Calculated properties

With r2SCAN meta-GGA, we obtain for neutral v_{Os} in Os (P6_3/mmc) (remark: not checked against measurements) an energy of formation of 3.27 eV.